DFT results

When Hf₃AlB₄ (No. 187) is calculated with r²SCAN, the magnetic moment is 0.00 Bohr magnetons per atom.
When full-Heusler Ru₂TiGa is calculated with r²SCAN, the magnetic moment is 0.00 Bohr magnetons per atom.
When Sn₃Sb₂Te₃ (No. 221) is calculated with r²SCAN, the magnetic moment is 0.00 Bohr magnetons per atom.
We ran r²SCAN on BaSrSnO₄ (No. 36) and found that its magnetic moment is 0.00 Bohr magnetons per atom.
We ran PBEsol on RaPtSb (No. 187) and found that its magnetic moment is 0.00 Bohr magnetons per atom.
We ran r²SCAN on monoclinic arsenic telluride and found that its magnetic moment is 0.00 Bohr magnetons per atom.
When uranium trioxide (No. 2) is calculated with r2SCAN+D4, the magnetic moment is 0.00 Bohr magnetons per atom.
We ran r²SCAN on Sr2TiGe2O8 (P4bm) and found that its magnetic moment is 0.00 Bohr magnetons per atom.
When Na3YBi2 (P-3m1) is calculated with r²SCAN, the magnetic moment is 0.00 Bohr magnetons per atom.
We ran r²SCAN on Ca3AlN (Pm-3m) and found that its magnetic moment is 0.00 Bohr magnetons per atom.
When MgBeF₄ (No. 82) is calculated with r²SCAN, the magnetic moment is 0.00 Bohr magnetons per atom.
We ran r2SCAN+rVV10 on NaAlSeS (No. 46) and found that its magnetic moment is 0.00 Bohr magnetons per atom.
When copper ditelluride (No. 164) is calculated with r2SCAN+rVV10, the magnetic moment is 0.00 Bohr magnetons per atom.
When CsBa₂Nb₄N₈ (No. 139) is calculated with r²SCAN, the magnetic moment is 0.00 Bohr magnetons per atom.
When KLuMgS₃ (No. 63) is calculated with HSE06+D3, the magnetic moment is 0.00 Bohr magnetons per atom.
When A15 niobium-germanium is calculated with r²SCAN (remark: the magnetic order is undecided), the magnetic moment is 0.13 Bohr magnetons per atom.